DFT results

According to GGA-PBEsol, P_{Se} in As3 Sc4 Se1 in Pm-3m, #221 (site fraction 1/4) has a DOS near EF (about ±0.4 eV) of 0.241 states/eV per atom.
According to HSE, a (110)-oriented slab of Ni1 Y2 Zn1 (thickness of about 10 Å, with substitution of the outermost Y by Cu) has a DOS near EF (about ±0.2 eV) of 0.358 states/eV per atom.